Computed values

intermetallic NaW7 (space group P-4m2) by PET-OMAD-S (machine-learned potential) => formation energy from the elements 0.63 eV atom⁻¹
TiVO4 (space group Cm) by DFT (LDA) => formation energy from the elements -3.05 eV atom⁻¹
indium gallium aluminum phosphide (InGa2Al3P6) (space group P31m) by PET-MAD-S 1.6 (machine-learned potential) => formation energy from the elements -0.59 eV atom⁻¹
Sr2CuO3 (space group Immm) by DFT-PBEsol (remark: doubtful: it includes the strain energy of another functional's geometry) => formation energy from the elements -2.17 eV atom⁻¹
tin magnesium titanium telluride (SnMgTiTe4) (space group R3m), freestanding sheet, number of layers: 1 by rVV10 => formation energy from the elements -0.40 eV atom⁻¹
SnGeSi10 (space group Pm) by MACE-MPA-0 (machine-learned potential) => formation energy from the elements 0.05 eV atom⁻¹
In5P2AsSb2 (space group R3m) by r2SCAN+rVV10 (remark: doubtful: it includes the strain energy of another functional's geometry) => formation energy from the elements -0.24 eV atom⁻¹
Al4InP2As3 (space group R3m) by DFT-PBEsol => formation energy from the elements -0.40 eV atom⁻¹
MoSSe (space group P-3m1), freestanding sheet, number of layers: 1 by MACE-MPA-0+D3(BJ) (machine-learned potential) => formation energy from the elements -0.74 eV atom⁻¹
IrCu (space group R-3m) by r2SCAN+rVV10 (remark: doubtful: it includes the strain energy of another functional's geometry) => formation energy from the elements 0.09 eV atom⁻¹
Ca2GeSn3O6 (space group Cm) by DFT (LDA) (remark: doubtful: it includes the strain energy of another functional's geometry) => formation energy from the elements -2.00 eV atom⁻¹
Mg2SSe (space group R-3m) by MACE-MPA-0 (machine-learned potential) => formation energy from the elements -1.32 eV atom⁻¹
Al2SeS (space group P63mc) by PBE+D3(BJ) => formation energy from the elements -0.78 eV atom⁻¹
Al2Ga2SbAs3 (space group Cmm2) by DFT (LDA) => formation energy from the elements -0.32 eV atom⁻¹
HfSnS2Se2 (space group Pm), sheet, 1 layer by vdW-DF-C09 (remark: doubtful: it includes the strain energy of another functional's geometry) => formation energy from the elements -0.90 eV atom⁻¹
cadmium mercury sulfide (CdHg4S5) (space group I-4m2) by DFT-PBE => formation energy from the elements -0.22 eV atom⁻¹
Sc3In2N5 (space group C2/m) by MACE-MPA-0 (machine-learned potential) => formation energy from the elements -1.05 eV atom⁻¹
GeBiTe2 (space group R-3m) by PET-OMAD-S (machine-learned potential) => formation energy from the elements -0.09 eV atom⁻¹
Si5GeN8 (space group I-4) by DFT-PBE => formation energy from the elements -0.82 eV atom⁻¹
manganese vanadium phosphide (MnVP2) (space group Pmn21) by AM05 (remark: doubtful: it includes the strain energy of another functional's geometry) => formation energy from the elements -0.80 eV atom⁻¹
YSc3Al2N6 (space group Pmm2) by PET-OMat-S (machine-learned potential) => formation energy from the elements -1.54 eV atom⁻¹
Al2InGaO6 (space group R3) by SevenNet-l3i5+D3(BJ) (machine-learned potential) => formation energy from the elements -2.40 eV atom⁻¹
indium gallium telluride (InGaTe2), freestanding sheet by DFT-r2SCAN => formation energy from the elements -0.44 eV atom⁻¹
titanium vanadium silicide (TiVSi4) (space group Amm2) by DFT-r2SCAN => formation energy from the elements -0.40 eV atom⁻¹